* CoNi3Pt2 in No. 12: r2SCAN decomposition energy ΔE_d (compound minus competing phases) 44 meV atom⁻¹, N(E_F) 0.83 per eV per atom